| formula | space group | case | functional | calculated VBM–CBM gap [eV] |
|---|---|---|---|---|
| (110) Ti2Pt2GaSb surface | I-42d, no. 122 | 8.6 Å film | WC | 0.00 |
| Ba2GeP2 | P21/c | - | r²SCAN0 | 1.63 |